Q: What does r²SCAN give for Mo3RuCN in Imm2, no. 44 (uniaxial strain ε = -1% along [100])?
A: The volume per atom is 12 Å3/atom.

Q: What does HSE give for Hf2TiO5 in Cmc2_1, no. 36 (8 GPa)?
A: The net magnetization is 0.2 μB per atom.

Q: What does CHGNet 0.3.0+D3(BJ) (machine-learned potential) give for 1T-HfS2 in P-3m1?
A: The volume per atom is 22 Å3/atom.

Task: estimate the SCAN result for InSiP in R3m, no. 160.
Answer: formation energy per atom -0.2 eV per atom

Q: What does MACE-MPA-0 (machine-learned potential) give for CoGaAl in P42/mmc (+3% uniaxial strain along [001])?
A: The volume per atom is 15 Å3/atom.

Q: What does r²SCAN give for Ir2CoPdSi2 in P3m1, no. 156 (-3% isotropic strain within the (0001) plane)?
A: The net magnetization is 0.2 μB per atom.

Task: estimate the SOGGA11 result for C6Cl2N2S4 in P21/c.
Answer: computed band gap 0.9 eV

Task: estimate the GGA-PBEsol result for MoSn4C5 in P3m1, no. 156.
Answer: optical reflectivity at a wavelength of 589 nm 32.67 %, n(589 nm) 3.390, imaginary part of the refractive index at 589 nm 0.932, n(193 nm) 2.104 and imaginary part of the refractive index at 193 nm 2.328

Task: estimate the LMBJ result for Cd3HgS2Te2 in Pmm2, no. 25.
Answer: reciprocal of the direction-averaged inverse hole effective mass 0.359 mₑ

Q: What does HSE give for Hf2OsPdP2 in P-4m2, no. 115?
A: The volume per atom is 18 Å3/atom.

Task: estimate the GGA-PBEsol result for ScAu2O4 in I41/a.
Answer: near-Fermi-level density of states (DOS, window half-width ≈ 0.4 eV) 0.514 states/eV per atom

Q: What does HSE give for V8Cr in I4/mmm (on the lattice of Ti8Cr)?
A: The near-Fermi-level density of states (DOS, window half-width ≈ 0.2 eV) is 1.199 states/eV per atom.